Within PBEsol ΔSCF on r2SCAN+rVV10 geometries, a surface As atom (bonded to 3 Ga, and to Mo of the adsorbate; 0.2 Å below the adsorbate-free surface's top heavy atom) beside intact adsorbed MoF6 on bare (110) face of GaAs (at a coverage of 0.74/nm²) (remark: its lab check passed, but had no case like this) is found to have an As 3d5/2 relative binding energy (substrate line set to zero) of 0.20 eV.